DFT results

kesterite-type Ag2ZnGeS4, Li(Zn) defect, growth conditions giving the lowest defect formation energy by r²SCAN with HSE06 band edges => defect formation energy with E_F halfway between the VBM and CBM -0.05 eV
orthorhombic LISe, Se(i) defect, growth conditions giving the lowest defect formation energy by r²SCAN+rVV10 with HSE06 band edges => defect formation energy with E_F halfway between the VBM and CBM 1.36 eV